Simulation summary

trigonal HfV8Mo3 (space group P3m1, no. 156) / r2SCAN / volume 14.6 Å³/atom
cubic ScZrZn2 (space group Fm-3m, no. 225) / PET-MAD-S 1.6 (machine-learned potential) / longitudinal speed of sound in a polycrystal 4.206 km/s / transverse speed of sound in a polycrystal 1.772 km/s / elastic Debye temperature 225.3 K